First-principles data

According to r²SCAN+rVV10, Cu3In2Pd3 [Pmm2, No. 25] has a density of states within about 0.4 eV of the Fermi level of 0.316 states/eV per atom. According to GGA-PBE, a neutral As vacancy (V_As) in ThCr2Si2-type As2BaPd2 [I4/mmm, No. 139] (25-atom cell) (remark: doubtful: the average over energy may be far from the value at the Fermi level itself, and can even change the other way) has a density of states within about 0.4 eV of the Fermi level of 0.481 states/eV per atom.